DFT results

rev-vdW-DF2 gives AlCl₃ on Al/Ni-terminated NiAl(110) with preadsorbed acac (2.4 nm⁻²) (1.64 nm² cell, acac: acetylacetonate) a d(Al_ads–Ni_surf), shortest of 2.37 Å, a shortest aluminum-aluminum bond from adsorbate to surface of 3.05 Å, a d(Cl_ads–Al_surf), shortest of 2.43 Å and a longest intra-adsorbate Al-Cl bond length of 2.35 Å.